First-principles data

Compound; Symmetry; System; Theory; Band gap of the r2SCAN starting point for G0W0 [eV]
inverse spinel NiAl₂O₄; Imma; start: r²SCAN; DFT (r2SCAN); 1.52
magnesium cobalt oxide (Mg₃CoO₄); Pm3̄m; start: r²SCAN; DFT (r2SCAN); 1.51